First-principles data

Sc3CAs [Cmcm], neutral As interstitial, 30-atom cell, from the pure elements
functional: rMS-RPBEl
remark: doubtful: it includes the strain energy of another functional's geometry
formation energy E_f: 1.82 eV

MoN [P31c], Zr substituting for Mo (site 1 of 2), 1 in 16
functional: LDA
average DOS within approximately ±0.4 eV of the Fermi level: 0.441 states/eV per atom